Calculated properties

* zinc-blende ZnSe (F-43m, No. 216), Sn_Zn defect, q = +2, n_def = 1 × 10²⁰ cm⁻³, no scattering by free carriers: PBEsol (partly with r2SCAN force constants) + T-matrix and Boltzmann transport (remark: the same calculation in r2SCAN missed its lab check on dopants that give free carriers; the change in the bonds probably reaches beyond the atoms calculated) average defect scattering rate of 0.5 THz phonons from mass contrast alone 0.014 ns⁻¹, average defect scattering rate of 1 THz phonons from mass contrast alone 0.45 ns⁻¹, average defect scattering rate of 1.5 THz phonons from mass contrast alone 11 ns⁻¹, average defect scattering rate of 2 THz phonons from mass contrast alone 15 ns⁻¹, average defect scattering rate of 3 THz phonons from mass contrast alone 5.4 ns⁻¹
* wurtzite aluminum nitride, C_N defect, q = -1, n_def = 1 × 10²⁰ cm⁻³, no scattering by free carriers: r2SCAN + T-matrix and Boltzmann transport (remark: this method missed its lab check on dopants that give free carriers; the change in the bonds probably reaches beyond the atoms calculated) average defect scattering rate of 2 THz phonons from mass contrast alone 0.00060 ns⁻¹, average defect scattering rate of 3 THz phonons from mass contrast alone 0.0030 ns⁻¹, average defect scattering rate of 4 THz phonons from mass contrast alone 0.0094 ns⁻¹, average defect scattering rate of 6 THz phonons from mass contrast alone 0.051 ns⁻¹, average defect scattering rate of 8 THz phonons from mass contrast alone 0.25 ns⁻¹, average defect scattering rate of 12 THz phonons from mass contrast alone 0.16 ns⁻¹
* 4H-silicon carbide, Sn_Si defect, 4H polytype, Si(h) site, q = 0, defect concentration 1×10²⁰ cm⁻³: PBEsol (partly with r2SCAN force constants) + T-matrix and Boltzmann transport (remark: the same calculation in r2SCAN missed its lab check; from a small supercell, whose images affect the defect strongly) average defect scattering rate of 2 THz phonons from mass contrast alone 1.1 ns⁻¹, average defect scattering rate of 3 THz phonons from mass contrast alone 9.4 ns⁻¹, average defect scattering rate of 4 THz phonons from mass contrast alone 75 ns⁻¹, average defect scattering rate of 6 THz phonons from mass contrast alone 250 ns⁻¹, average defect scattering rate of 8 THz phonons from mass contrast alone 70 ns⁻¹, average defect scattering rate of 12 THz phonons from mass contrast alone 62 ns⁻¹
* alpha-Ga2O3 (R-3c), Mo on Ga's site, charge +3, no free-carrier scattering, 1e20 defects/cm³: HSE06 (partly with r2SCAN force constants) + T-matrix and Boltzmann transport (remark: the same calculation in r2SCAN missed its lab check on dopants that give free carriers; the change in the bonds probably reaches beyond the atoms calculated) average defect scattering rate of 1.5 THz phonons from mass contrast alone 0.040 ns⁻¹, average defect scattering rate of 2 THz phonons from mass contrast alone 0.15 ns⁻¹, average defect scattering rate of 3 THz phonons from mass contrast alone 1.5 ns⁻¹, average defect scattering rate of 4 THz phonons from mass contrast alone 9.8 ns⁻¹, average defect scattering rate of 6 THz phonons from mass contrast alone 9.3 ns⁻¹, average defect scattering rate of 8 THz phonons from mass contrast alone 10 ns⁻¹
* wurtzite ZnO (P63mc), Y on Zn's site, charge +1, no free-carrier scattering, 1e20 defects/cm³: r2SCAN + T-matrix and Boltzmann transport (remark: this method missed its lab check on dopants that give free carriers) average defect scattering rate of 1.5 THz phonons from mass contrast alone 0.15 ns⁻¹, average defect scattering rate of 2 THz phonons from mass contrast alone 0.65 ns⁻¹, average defect scattering rate of 3 THz phonons from mass contrast alone 7.3 ns⁻¹, average defect scattering rate of 4 THz phonons from mass contrast alone 6.5 ns⁻¹
* zinc-blende AlAs (F-43m), Ta on Al's site, neutral, 2 unpaired electrons, 1e20 defects/cm³: PBEsol (partly with r2SCAN force constants) + T-matrix and Boltzmann transport (remark: the same calculation in r2SCAN missed its lab check; leaves out scattering by the defect's spin or reorientation) average defect scattering rate of 0.5 THz phonons from mass contrast alone 0.094 ns⁻¹, average defect scattering rate of 1 THz phonons from mass contrast alone 2.7 ns⁻¹, average defect scattering rate of 1.5 THz phonons from mass contrast alone 61 ns⁻¹, average defect scattering rate of 2 THz phonons from mass contrast alone 110 ns⁻¹, average defect scattering rate of 3 THz phonons from mass contrast alone 34 ns⁻¹, average defect scattering rate of 4 THz phonons from mass contrast alone 32 ns⁻¹
* cubic diamond (carbon), Sn_C defect, neutral, defect concentration 1 × 10²⁰ cm⁻³: r2SCAN + T-matrix and Boltzmann transport (remark: this method missed its lab check) average defect scattering rate of 4 THz phonons from mass contrast alone 6.2 ns⁻¹, average defect scattering rate of 6 THz phonons from mass contrast alone 110 ns⁻¹, average defect scattering rate of 8 THz phonons from mass contrast alone 920 ns⁻¹, average defect scattering rate of 12 THz phonons from mass contrast alone 110 ns⁻¹, average defect scattering rate of 16 THz phonons from mass contrast alone 60 ns⁻¹, average defect scattering rate of 24 THz phonons from mass contrast alone 76 ns⁻¹
* α-Al2O3 (R-3c), Ni on Al's site, charge +1, no free-carrier scattering, 1e20 defects/cm³: r2SCAN + T-matrix and Boltzmann transport (remark: this method missed its lab check on dopants that give free carriers) average defect scattering rate of 2 THz phonons from mass contrast alone 0.11 ns⁻¹, average defect scattering rate of 3 THz phonons from mass contrast alone 0.68 ns⁻¹, average defect scattering rate of 4 THz phonons from mass contrast alone 3.0 ns⁻¹, average defect scattering rate of 6 THz phonons from mass contrast alone 52 ns⁻¹, average defect scattering rate of 8 THz phonons from mass contrast alone 78 ns⁻¹, average defect scattering rate of 12 THz phonons from mass contrast alone 35 ns⁻¹
* indium gallium zinc oxide (ZnInGaO4) (R3m, No. 160), Au_Zn defect, ordered host, 1×10²⁰ defects per cm³ in charge state +1, excluding free-carrier scattering: HSE06 (partly with r2SCAN force constants) + T-matrix and Boltzmann transport (remark: the same calculation in r2SCAN missed its lab check on dopants that give free carriers; the real, disordered material conducts heat much less well) average defect scattering rate of 0.5 THz phonons from mass contrast alone 0.021 ns⁻¹, average defect scattering rate of 1 THz phonons from mass contrast alone 0.43 ns⁻¹, average defect scattering rate of 1.5 THz phonons from mass contrast alone 3.8 ns⁻¹, average defect scattering rate of 2 THz phonons from mass contrast alone 46 ns⁻¹, average defect scattering rate of 3 THz phonons from mass contrast alone 39 ns⁻¹, average defect scattering rate of 4 THz phonons from mass contrast alone 47 ns⁻¹
* zinc-blende aluminum phosphide (F-43m, No. 216), Ge_P defect, q = -1, n_def = 1 × 10²⁰ cm⁻³, no scattering by free carriers: HSE06 (partly with r2SCAN force constants) + T-matrix and Boltzmann transport (remark: the same calculation in r2SCAN missed its lab check on dopants that give free carriers) average defect scattering rate of 1 THz phonons from mass contrast alone 0.087 ns⁻¹, average defect scattering rate of 1.5 THz phonons from mass contrast alone 0.54 ns⁻¹, average defect scattering rate of 2 THz phonons from mass contrast alone 2.4 ns⁻¹, average defect scattering rate of 3 THz phonons from mass contrast alone 39 ns⁻¹, average defect scattering rate of 4 THz phonons from mass contrast alone 55 ns⁻¹, average defect scattering rate of 6 THz phonons from mass contrast alone 28 ns⁻¹
* zinc-blende gallium phosphide (F-43m, No. 216), Ge_Ga defect, q = +1, n_def = 1 × 10²⁰ cm⁻³, no scattering by free carriers: HSE06 (partly with r2SCAN force constants) + T-matrix and Boltzmann transport (remark: the same calculation in r2SCAN missed its lab check on dopants that give free carriers) average defect scattering rate of 0.5 THz phonons from mass contrast alone 1.5e-05 ns⁻¹, average defect scattering rate of 1 THz phonons from mass contrast alone 0.00028 ns⁻¹, average defect scattering rate of 1.5 THz phonons from mass contrast alone 0.0018 ns⁻¹, average defect scattering rate of 2 THz phonons from mass contrast alone 0.0088 ns⁻¹, average defect scattering rate of 3 THz phonons from mass contrast alone 0.16 ns⁻¹
* c-boron nitride, Mg_B defect, q = -1, n_def = 1 × 10²⁰ cm⁻³, no scattering by free carriers: PBEsol (partly with r2SCAN force constants) + T-matrix and Boltzmann transport (remark: the same calculation in r2SCAN missed its lab check on dopants that give free carriers) average defect scattering rate of 3 THz phonons from mass contrast alone 0.028 ns⁻¹, average defect scattering rate of 4 THz phonons from mass contrast alone 0.096 ns⁻¹, average defect scattering rate of 6 THz phonons from mass contrast alone 0.60 ns⁻¹, average defect scattering rate of 8 THz phonons from mass contrast alone 2.6 ns⁻¹, average defect scattering rate of 12 THz phonons from mass contrast alone 35 ns⁻¹, average defect scattering rate of 16 THz phonons from mass contrast alone 63 ns⁻¹
* hexagonal gallium nitride, Y_Ga defect, neutral, defect concentration 1 × 10²⁰ cm⁻³: HSE06 (partly with r2SCAN force constants) + T-matrix and Boltzmann transport (remark: the same calculation in r2SCAN missed its lab check; from a small supercell, whose images affect the defect strongly) average defect scattering rate of 1 THz phonons from mass contrast alone 0.0034 ns⁻¹, average defect scattering rate of 1.5 THz phonons from mass contrast alone 0.018 ns⁻¹, average defect scattering rate of 2 THz phonons from mass contrast alone 0.064 ns⁻¹, average defect scattering rate of 3 THz phonons from mass contrast alone 0.46 ns⁻¹, average defect scattering rate of 4 THz phonons from mass contrast alone 3.3 ns⁻¹, average defect scattering rate of 6 THz phonons from mass contrast alone 7.4 ns⁻¹
* magnesium oxide (MgO) (Fm-3m, No. 225), B_Mg defect, charge state +1, off-center B, free-carrier scattering neglected, defect concentration 1×10²⁰ cm⁻³: r2SCAN + T-matrix and Boltzmann transport (remark: this method missed its lab check on dopants that give free carriers) average defect scattering rate of 2 THz phonons from mass contrast alone 0.026 ns⁻¹, average defect scattering rate of 3 THz phonons from mass contrast alone 0.13 ns⁻¹, average defect scattering rate of 4 THz phonons from mass contrast alone 0.43 ns⁻¹, average defect scattering rate of 6 THz phonons from mass contrast alone 2.2 ns⁻¹, average defect scattering rate of 8 THz phonons from mass contrast alone 8.9 ns⁻¹, average defect scattering rate of 12 THz phonons from mass contrast alone 15 ns⁻¹
* zinc-blende gallium arsenide, Te_As defect, q = +1, n_def = 1 × 10²⁰ cm⁻³, no scattering by free carriers: PBEsol (partly with r2SCAN force constants) + T-matrix and Boltzmann transport (remark: the same calculation in r2SCAN missed its lab check on dopants that give free carriers) average defect scattering rate of 0.5 THz phonons from mass contrast alone 0.0080 ns⁻¹, average defect scattering rate of 1 THz phonons from mass contrast alone 0.18 ns⁻¹, average defect scattering rate of 1.5 THz phonons from mass contrast alone 2.3 ns⁻¹, average defect scattering rate of 2 THz phonons from mass contrast alone 12 ns⁻¹, average defect scattering rate of 3 THz phonons from mass contrast alone 6.4 ns⁻¹, average defect scattering rate of 4 THz phonons from mass contrast alone 4.8 ns⁻¹
* zinc-blende Ge0.5Si0.5, B_Ge defect, ordered host, 1×10²⁰ defects per cm³ in charge state -1, excluding free-carrier scattering: HSE06 (partly with r2SCAN force constants) + T-matrix and Boltzmann transport (remark: the same calculation in r2SCAN missed its lab check on dopants that give free carriers; the real, disordered material conducts heat much less well) average defect scattering rate of 0.5 THz phonons from mass contrast alone 0.0067 ns⁻¹, average defect scattering rate of 1 THz phonons from mass contrast alone 0.11 ns⁻¹, average defect scattering rate of 1.5 THz phonons from mass contrast alone 0.53 ns⁻¹, average defect scattering rate of 2 THz phonons from mass contrast alone 1.8 ns⁻¹, average defect scattering rate of 3 THz phonons from mass contrast alone 14 ns⁻¹, average defect scattering rate of 4 THz phonons from mass contrast alone 58 ns⁻¹
* silicon-I, Ir_Si defect, charge 0, 1 unpaired e⁻, defect conc. 1E20/cm³: r2SCAN + T-matrix and Boltzmann transport (remark: this method missed its lab check; leaves out scattering by the defect's spin or reorientation; rough, as its electronic state depends on the k-points) average defect scattering rate of 1 THz phonons from mass contrast alone 1.2 ns⁻¹, average defect scattering rate of 1.5 THz phonons from mass contrast alone 11 ns⁻¹, average defect scattering rate of 2 THz phonons from mass contrast alone 120 ns⁻¹, average defect scattering rate of 3 THz phonons from mass contrast alone 160 ns⁻¹, average defect scattering rate of 4 THz phonons from mass contrast alone 77 ns⁻¹, average defect scattering rate of 6 THz phonons from mass contrast alone 74 ns⁻¹
* cassiterite (SnO2), Er replacing Sn, 1×10²⁰ cm⁻³ of defects in the -1 charge state, neglecting phonon-carrier scattering: r2SCAN + T-matrix and Boltzmann transport (remark: this method missed its lab check on dopants that give free carriers) average defect scattering rate of 1.5 THz phonons from mass contrast alone 0.17 ns⁻¹, average defect scattering rate of 2 THz phonons from mass contrast alone 0.71 ns⁻¹, average defect scattering rate of 3 THz phonons from mass contrast alone 10 ns⁻¹, average defect scattering rate of 4 THz phonons from mass contrast alone 13 ns⁻¹, average defect scattering rate of 6 THz phonons from mass contrast alone 10 ns⁻¹, average defect scattering rate of 8 THz phonons from mass contrast alone 8.0 ns⁻¹
* zinc-blende boron phosphide (F-43m, No. 216), Cr_B defect, 1×10^20 uncharged defects per cm³, each with 3 unpaired electrons: PBEsol (partly with r2SCAN force constants) + T-matrix and Boltzmann transport (remark: the same calculation in r2SCAN missed its lab check; leaves out scattering by the defect's spin or reorientation; rough, as its electronic state depends on the k-points; sensitive to a small gap between the defect's levels) average defect scattering rate of 1.5 THz phonons from mass contrast alone 0.072 ns⁻¹, average defect scattering rate of 2 THz phonons from mass contrast alone 0.25 ns⁻¹, average defect scattering rate of 3 THz phonons from mass contrast alone 1.7 ns⁻¹, average defect scattering rate of 4 THz phonons from mass contrast alone 8.3 ns⁻¹, average defect scattering rate of 6 THz phonons from mass contrast alone 130 ns⁻¹, average defect scattering rate of 8 THz phonons from mass contrast alone 69 ns⁻¹
* zinc-blende indium arsenide, Zr_In defect, q = +1, n_def = 1 × 10²⁰ cm⁻³, no scattering by free carriers: PBEsol (partly with r2SCAN force constants) + T-matrix and Boltzmann transport (remark: the same calculation in r2SCAN missed its lab check on dopants that give free carriers; the host's gap nearly or wholly closes in this functional) average defect scattering rate of 0.5 THz phonons from mass contrast alone 0.0033 ns⁻¹, average defect scattering rate of 1 THz phonons from mass contrast alone 0.10 ns⁻¹, average defect scattering rate of 1.5 THz phonons from mass contrast alone 2.5 ns⁻¹, average defect scattering rate of 2 THz phonons from mass contrast alone 3.0 ns⁻¹
* diamond-cubic germanium (Fd-3m, No. 227), vanadium at a substitutional site, charge state -1, 2 unpaired electrons, free-carrier scattering neglected, defect concentration 1 × 10²⁰ cm⁻³: PBEsol (partly with r2SCAN force constants) + T-matrix and Boltzmann transport (remark: the same calculation in r2SCAN missed its lab check on dopants that give free carriers; leaves out scattering by the defect's spin or reorientation; from a small supercell, whose images affect the defect strongly; the host's gap nearly or wholly closes in this functional) average defect scattering rate of 0.5 THz phonons from mass contrast alone 0.0012 ns⁻¹, average defect scattering rate of 1 THz phonons from mass contrast alone 0.022 ns⁻¹, average defect scattering rate of 1.5 THz phonons from mass contrast alone 0.18 ns⁻¹, average defect scattering rate of 2 THz phonons from mass contrast alone 1.4 ns⁻¹, average defect scattering rate of 3 THz phonons from mass contrast alone 4.1 ns⁻¹, average defect scattering rate of 4 THz phonons from mass contrast alone 0.86 ns⁻¹
* zinc-blende boron arsenide, O_As defect, net charge -1, 2 unpaired e⁻, O relaxes away from the ideal site, 1E20 defects/cc, no scattering by free electrons or holes: r2SCAN + T-matrix and Boltzmann transport (remark: this method missed its lab check on dopants that give free carriers; leaves out scattering by the defect's spin or reorientation) average defect scattering rate of 1.5 THz phonons from mass contrast alone 0.13 ns⁻¹, average defect scattering rate of 2 THz phonons from mass contrast alone 0.40 ns⁻¹, average defect scattering rate of 3 THz phonons from mass contrast alone 1.9 ns⁻¹, average defect scattering rate of 4 THz phonons from mass contrast alone 6.4 ns⁻¹, average defect scattering rate of 6 THz phonons from mass contrast alone 37 ns⁻¹, average defect scattering rate of 8 THz phonons from mass contrast alone 60 ns⁻¹
* bromellite (beryllium oxide), C_Be defect, q = +2, n_def = 1 × 10²⁰ cm⁻³, no scattering by free carriers: PBEsol (partly with r2SCAN force constants) + T-matrix and Boltzmann transport (remark: the same calculation in r2SCAN missed its lab check on dopants that give free carriers) average defect scattering rate of 3 THz phonons from mass contrast alone 0.0059 ns⁻¹, average defect scattering rate of 4 THz phonons from mass contrast alone 0.019 ns⁻¹, average defect scattering rate of 6 THz phonons from mass contrast alone 0.11 ns⁻¹, average defect scattering rate of 8 THz phonons from mass contrast alone 0.45 ns⁻¹, average defect scattering rate of 12 THz phonons from mass contrast alone 2.9 ns⁻¹, average defect scattering rate of 16 THz phonons from mass contrast alone 2.9 ns⁻¹
* monoclinic hafnia, Sn_Hf defect, q = -2, n_def = 1 × 10²⁰ cm⁻³, no scattering by free carriers: r2SCAN + T-matrix and Boltzmann transport (remark: this method missed its lab check on dopants that give free carriers; the host's anharmonic force constants fit less well than usual) average defect scattering rate of 1.5 THz phonons from mass contrast alone 0.13 ns⁻¹, average defect scattering rate of 2 THz phonons from mass contrast alone 0.47 ns⁻¹, average defect scattering rate of 3 THz phonons from mass contrast alone 3.5 ns⁻¹, average defect scattering rate of 4 THz phonons from mass contrast alone 15 ns⁻¹, average defect scattering rate of 6 THz phonons from mass contrast alone 24 ns⁻¹, average defect scattering rate of 8 THz phonons from mass contrast alone 31 ns⁻¹